Simulation summary

Within r2SCAN+rVV10, the (100) CdZn₂Sn₃N₆ surface (space group Pna2₁) is found to have a surface energy of 1.74 J/m2.
Within r2SCAN, the (100) ScHf₅Pd₁₆Si₇ surface (space group I4mm) is found to have a surface energy of 1.72 J/m2.